DFT results

We ran DFT-PBEsol on the (010) surface of Pt4GeSi (space group C2/m) (4.0 Å film) and found that its work function Φ is 5.2 eV.

When the (001) surface of bct Sn (space group I4/mmm) (10.5 Å film) is calculated with MACE-MPA-0 (machine-learned potential) (remark: doubtful), the surface energy σ is 0.3 J/m^2. Experimentally, Sn (I41/amd) has a mean surface energy of 0.68 J/m² (polycrystal).

We ran DFT-PBEsol on NiPtGe<sub>2</sub> (space group Pmn2<sub>1</sub>, no. 31) and found that its E<sub>f</sub> is -0.4 eV per atom.

We ran DFT-PBE on the (110) surface of CsRbGeF6 (space group F-43m) (6.4 Å film) and found that its electron affinity (EA) is 2.0 eV.

When Nb<sub>4</sub>C<sub>4</sub>N (space group Cm, no. 8) is calculated with DFT-PBEsol, the atomic volume is 12 Å³/atom.

We ran DFT-PBEsol on the (11-20) surface of wurtzite AlAs (space group P63mc) (16.2 Å film) and found that its electron affinity (EA) is 3.9 eV. In experiments on AlAs (F-43m), the electron affinity is 3.56 eV.

We ran DFT (LDA) on the ordered Al<sub>0.5</sub>Ga<sub>0.5</sub>As(010) surface (space group Cm, no. 8) (17.9-Å-thick slab) and found that its computed E<sub>g</sub> (direct) is 1.321 eV.

We ran rev-vdW-DF2 on GeSb<sub>2</sub>Se<sub>2</sub>Te<sub>2</sub> (space group R3m, no. 160) (remark: doubtful: the gap is so narrow that the bands may be inverted) and found that its harmonic mean of the directional hole effective masses is 1.027 mₑ.

We ran DFT-PBEsol on ordered ZnS<sub>0.75</sub>Se<sub>0.125</sub>Te<sub>0.125</sub> (space group Cm, no. 8) and found that its lattice parameter a is 26.25 Å, its unit cell dimension b is 3.876 Å, its c lattice constant is 6.703 Å, its density ρ is 4.644 g/cm³, its mean distance to the closest neighbouring atom is 2.343 Å and its interaxial angle β in the conventional cell is 104.8 °.

When neutral antisite Al on the In sublattice (Al<sub>In</sub>) (site 3 of 3) in ordered Al<sub>0.25</sub>In<sub>0.75</sub>P<sub>0.5</sub>As<sub>0.5</sub> (space group Pm, no. 6) (32-atom supercell, referenced to the pure elements) is calculated with PET-OMat-S (machine-learned potential), the E<sub>f</sub> is -0.6 eV.

When the (11-20) surface of HfVN2 (space group P-6m2) (3.6 Å film) is calculated with DFT-r2SCAN, the DOS near E<sub>F</sub> (about ±0.2 eV) is 0.451 states/eV per atom, the spin polarization near the Fermi level is 11.33 % and the largest on-site spin moment is 1.489 μB.

When the (11-20) surface of Hg3SeTe2 (space group P3m1) (9.0 Å film) is calculated with DFT-HSE06, the electron affinity (EA) is 4.2 eV.

We ran BLYP on the Cu<sub>3</sub>InO<sub>2</sub>(0001) surface (space group R-3m, no. 166) (6.5-Å-thick slab) (remark: doubtful: it includes the strain energy of another functional's geometry) and found that its surface energy σ is 0.0 J/m^2.

When ordered HfSnSe<sub>1.5</sub>S<sub>2.5</sub> (space group Cm, no. 8) is calculated with vdW-DF-cx (remark: doubtful), the harmonic mean of the directional hole effective masses is 0.598 mₑ.

We ran DFT-PBE on the neutral F vacancy (V<sub>F</sub>) in alpha-CaF<sub>2</sub> (24-atom host supercell) and found that its average nearest-neighbor outward relaxation at the defect site is 0.015 Å and its maximum displacement of a host atom from its unrelaxed position is 0.023 Å.

When an atomically thin sheet of Sb<sub>2</sub>Te<sub>3</sub> (space group R-3m, no. 166) (layer count 2) is calculated with PBE+D3(BJ), the ionisation energy is 4.6 eV.

When an atomically thin sheet of ordered BiSbSe<sub>1.5</sub>Te<sub>1.5</sub> (space group Pm, no. 6) (layer count 2) is calculated with r2SCAN+D3(BJ) (remark: doubtful), the electron affinity (EA) is 4.3 eV.

We ran DFT (LDA) on InSc<sub>2</sub>YN<sub>4</sub> (space group I4/mmm, no. 139) (remark: doubtful) and found that its harmonic mean of the directional hole effective masses is 0.510 mₑ.

When the Y<sub>2</sub>O<sub>3</sub>(0001) surface (space group R-3c, no. 167) (5.1-Å-thick slab) is calculated with DFT-HSE06, the ionisation energy is 4.3 eV.

When YLuSe2F2 (space group R-3m, No. 166) is calculated with PET-MAD-S 1.6 (machine-learned potential), the c<sub>44</sub> is 20.29 GPa, the Hill-averaged Poisson ratio is 0.295, the polycrystalline longitudinal sound velocity is 4.388 km/s, the aggregate shear-wave velocity V<sub>S</sub> is 2.366 km/s and the elastic-constant Debye temperature T<sub>D</sub> is 287.4 K.

We ran HSE06@PBE on an atomically thin sheet of PbSe (space group Cmcm, no. 63) (layer count 2) and found that its ionisation energy is 4.8 eV.

We ran HSE06@PBE on an atomically thin sheet of ZrHf<sub>2</sub>S<sub>6</sub> (space group C2/m, no. 12) (layer count 2) and found that its electron affinity (EA) is 4.9 eV.

We ran PET-OMat-S (machine-learned potential) on the (001) surface of Mg2MnB6 (space group C2/m) (18.6 Å film) and found that its surface energy σ is 1.8 J/m^2.

When a Te-on-Sb substitution (Te<sub>Sb</sub>) in SnNaSb (space group P6<sub>3</sub>mc, no. 186) (1/8 substitution) is calculated with PET-OMat-S (machine-learned potential), the substitution energy E<sub>sub</sub> is -0.3 eV.